When the point defect F_Si in titanium silicide TiSi2 [Fddd, no. 70] (with a the shortest axis and c the longest) is calculated with RPBE (remark: not checked against measurements), the E_f − E_f,min for F sites, Ti-rich limit bounded by zero native defect formation energy is 0.00 eV, the E_f − E_f,min for F sites, Si-rich limit bounded by zero native defect formation energy is 1.70 eV and the relative formation energy of F (most stable site = 0) at chemical potentials midway between the two limits is 0.00 eV.
When off-center F on Ni's site in NiSi [Pnma] is calculated with r²SCAN (remark: not checked against measurements), the E_f − E_f,min for F sites, Ni-rich limit bounded by zero native defect formation energy is 2.23 eV, the E_f − E_f,min for F sites, Si-rich limit bounded by zero native defect formation energy is 0.00 eV and the relative formation energy of F (most stable site = 0) at chemical potentials midway between the two limits is 0.12 eV.
We ran RPBE on fluorine displaced off-center from the aluminum lattice site in CuAl intermetallic [C2/m, no. 12] (the 4i Al site whose nearest neighbor is Cu at 2.50 Å, cell with β = 125°) (remark: not checked against measurements) and found that its E_f − E_f,min for F sites, Cu-rich limit bounded by zero native defect formation energy is 0.60 eV, its E_f − E_f,min for F sites, Al-rich limit bounded by zero native defect formation energy is 1.39 eV and its relative formation energy of F (most stable site = 0) at chemical potentials midway between the two limits is 1.00 eV.
When interstitial F in Ag [Fm-3m] is calculated with r²SCAN (remark: not checked against measurements), the relative formation energy of F (most stable site = 0) is 0.38 eV.
When fluorine displaced off-center from the tungsten lattice site in tungsten silicide WSi2 [I4/mmm, no. 139] is calculated with r²SCAN (remark: not checked against measurements), the E_f − E_f,min for F sites, W-rich limit bounded by zero native defect formation energy is 4.89 eV, the E_f − E_f,min for F sites, Si-rich limit bounded by zero native defect formation energy is 0.00 eV and the relative formation energy of F (most stable site = 0) at chemical potentials midway between the two limits is 0.75 eV.
When the point defect F_Al in RhAl intermetallic [Pm-3m, no. 221] is calculated with r²SCAN (remark: not checked against measurements), the E_f − E_f,min for F sites, Rh-rich limit bounded by zero native defect formation energy is 0.00 eV, the E_f − E_f,min for F sites, Al-rich limit bounded by zero native defect formation energy is 2.92 eV and the relative formation energy of F (most stable site = 0) at chemical potentials midway between the two limits is 1.28 eV.
When fluorine displaced off-center from the molybdenum lattice site in molybdenum silicide MoSi2 [I4/mmm, no. 139] is calculated with RPBE (remark: not checked against measurements), the E_f − E_f,min for F sites, Mo-rich limit bounded by zero native defect formation energy is 4.75 eV, the E_f − E_f,min for F sites, Si-rich limit bounded by zero native defect formation energy is 0.00 eV and the relative formation energy of F (most stable site = 0) at chemical potentials midway between the two limits is 0.73 eV.
We ran RPBE on the point defect F_i in Al3Zr intermetallic [I4/mmm, no. 139] (D023 structure) (remark: not checked against measurements) and found that its E_f − E_f,min for F sites, Al-rich limit bounded by zero native defect formation energy is 1.31 eV, its E_f − E_f,min for F sites, Zr-rich limit bounded by zero native defect formation energy is 0.00 eV and its relative formation energy of F (most stable site = 0) at chemical potentials midway between the two limits is 0.09 eV.
When the point defect F_i in Rh [Fm-3m, no. 225] is calculated with RPBE (remark: not checked against measurements; may not be converged with the cell's size), the relative formation energy of F (most stable site = 0) is 1.45 eV.
When the point defect F_i in tantalum silicide TaSi2 [P6_222, no. 180] is calculated with r²SCAN (remark: not checked against measurements), the E_f − E_f,min for F sites, Ta-rich limit bounded by zero native defect formation energy is 1.89 eV, the E_f − E_f,min for F sites, Si-rich limit bounded by zero native defect formation energy is 2.36 eV and the relative formation energy of F (most stable site = 0) at chemical potentials midway between the two limits is 0.85 eV.